scalar-relativistic PBE0 gives a neutral O atom interacting with a neutral Rh atom in vacuum (lowest electronic state found, head-on collision, by centre-of-mass energy) (remark: not checked against measurements) a r_min at 1000 eV of 0.4462 Å and a r_min at 3000 eV of 0.2908 Å. scalar-relativistic LDA gives a neutral Fe atom interacting with a neutral Sb atom in vacuum (lowest electronic state found, head-on collision, by centre-of-mass energy) (remark: not checked against measurements) a r_min at 1 eV of 1.782 Å, a r_min at 3 eV of 1.709 Å, a r_min at 10 eV of 1.560 Å, a r_min at 30 eV of 1.357 Å, a r_min at 100 eV of 1.098 Å and a r_min at 300 eV of 0.854 Å.